Calculated properties

Ca2MgZn3 (R-3m), neutral Zn interstitial, 24-atom cell
functional: r2SCAN
D(E) averaged from about 0.4 eV below to about 0.4 eV above E_F: 0.478 states/eV per atom

RuAgO3 (Pmmm), neutral native oxygen interstitial (O_i), 30-atom cell
functional: r2SCAN
D(E) averaged from about 0.4 eV below to about 0.4 eV above E_F: 0.516 states/eV per atom

InGa2As2Sb (Imm2), (100) surface, 8.4 Å film
functional: r2SCAN
E_vac − E_VBM: 4.94 eV

Ti3V, (110) film, about 11 Å thick, with Zr for the outermost Ti
functional: r2SCAN
vacuum work function: 2.98 eV

TiVS2 (P-31m)
functional: TPSS
remark: doubtful: it includes the strain energy of another functional's geometry
excess enthalpy over a mechanical mixture of P63/mmc TiS and P63/mmc VS: 9.464 meV/atom

ordered In1.5Ga0.5S2Te (Cm), neutral native sulfur interstitial (S_i), 30-atom cell
functional: HSE06
D(E) averaged from about 0.4 eV below to about 0.4 eV above E_F: 0.005 states/eV per atom

Mg3IrAu2 (P4/mmm)
functional: PET-OMat-S (machine-learned potential)
bulk modulus B: 94 GPa

La2PbTiO6 (R3), copper-on-lead substitution (Cu_Pb), 1 in 4
functional: r2SCAN+rVV10
remark: doubtful: the run may have ended in a false, metastable or unconverged electronic or spin state
ΔE_sub: 1.11 eV